{"formula": "hexagonal RbLiO", "sg": "P6₃/mmc", "xc": "HSE", "calculated minimum direct band gap [eV]": 3.83}
{"formula": "orthorhombic GeBrCl", "sg": "Pmn2₁", "xc": "optB88-vdW, an upper bound", "potential well depth ΔE of the polar state [meV per atom]": 0.6, "barrier height ΔE for switching the polarization from +P to −P [meV per atom]": 0.6}
{"formula": "BaPdPtZn2", "sg": "I4mm", "xc": "isotropic Eliashberg theory in PBEsol", "T_c (isotropic Migdal–Eliashberg) [K]": 0.0}
{"formula": "rhombohedral CoPtCu₂Au₇O₂", "sg": "R3m", "xc": "r2SCAN+rVV10", "largest principal value of the plasma frequency tensor [eV]": 7.18, "difference between the maximum and minimum plasma frequencies [eV]": 6.01}
{"formula": "rhombohedral Ho₄Si₃S₁₂", "sg": "R3c", "case": "temperature: 300", "xc": "Boltzmann equation in PET-OMat, on a structure that the potential relaxed and DFT didn't", "off-diagonal share of the lattice thermal conductivity at 300 K in an MLIP-based BTE calculation [%]": 43, "fractional four-phonon scattering rate Γ_4/Γ_tot of heat-carrying phonons at 300 K from the Boltzmann transport equation (BTE) using an ML interatomic potential [%]": 11, "phonon mean free path at which the normalized cumulative κ_L reaches 0.5 (BTE with an MLFF, T = 300 K) [nm]": 4.1}
{"formula": "cubic CaIn", "sg": "Pm-3m", "xc": "r²SCAN", "reflectance at 555 nm [%]": 70, "luminous transmittance in daylight (10 nm film) [%]": 39, "reflectance contrast between polarisations at 555 nm [points]": 0}
{"formula": "monoclinic Cs₃AgAuI₅", "sg": "Cc", "xc": "r2SCAN+rVV10", "E_form [eV atom⁻¹]": -1.11}
{"formula": "tetragonal GaPO₄", "sg": "I-4", "xc": "r²SCAN", "E_form [eV atom⁻¹]": -2.31, "experiment": "GaPO4 (trigonal, P3121): formation enthalpy -1413 kJ/mol"}